Computed values

Compound	Symmetry	Functional	ω_max(Γ) in HSE06 without LO-TO splitting [cm⁻¹]	Fraction of the total IR intensity in the strongest line (HSE06) [%]	HSE06 integrated intensity of the strongest infrared band [km/mol per formula unit]	ΣI_IR/V (all modes, HSE06) [km/mol per Å³]	Wavenumber of the most intense infrared band calculated with HSE06 [cm⁻¹]
Zn2BeO3	Cmc21	HSE06+D3	762	20	761	64.47	729